Formula  Space group  Case  Functional  Result
LaCuOTe  P4/nmm  (102) surface  DFT-r2SCAN  surface energy 0.48 J/m2
Co8Pd  I4/mmm  dilute Zn solute  DFT-r2SCAN  dilute heat of solution of Zn -0.12 eV; Zn solution enthalpy at saturation 1.25 eV; misfit volume of Zn -2.9 Å3
Ni₃Pt₁₃  Amm2  -  DFT-r2SCAN  net magnetization 0.43 μ_B/atom
BiGaO₄  Cmmm  -  DFT-HSE06  calculated direct band gap 0.85 eV